{"compound": "tetragonal RaCuFeCmO5", "space_group": "P4mm", "method": "r²SCAN+U", "main component V_zz of the EFG tensor at Fe [×10²¹ V/m²]": -1.01, "(V_xx − V_yy)/V_zz at the Fe site": 0.22}
{"compound": "tetragonal Mg2HgCdSe4", "space_group": "I-42m", "method": "r²SCAN+rVV10", "elastic stiffness constant C11 [GPa]": 64.4, "elastic stiffness constant C12 [GPa]": 46.8, "elastic stiffness constant C13 [GPa]": 46.1, "elastic stiffness constant C33 [GPa]": 60.3, "elastic stiffness constant C44 [GPa]": 22.3, "elastic stiffness constant C66 [GPa]": 22.5}